Simulation summary

LDA run on AlIn2Se2S2 in C2/m (remark: doubtful: it includes the strain energy of another functional's geometry) finished: excess enthalpy over a mechanical mixture of C2/m In₃Se₂S₂ and C2/m Al₃Se₂S₂ = 30.25 meV per atom